Calculated properties

Calculations on MoOsH [Pmma] with r²SCAN yield a density-of-states ratio g(EF)/⟨g(E)⟩ (average taken on the emptier side) of 1.22 and an electronic density of states (DOS) averaged over the emptier side of 0.38 per eV per atom.
With r²SCAN, we obtain for hexagonal TaCsTe₃ [P6₃/mmc] a density-of-states ratio g(EF)/⟨g(E)⟩ (average taken on the emptier side) of 0.59 and an electronic density of states (DOS) averaged over the emptier side of 0.60 per eV per atom.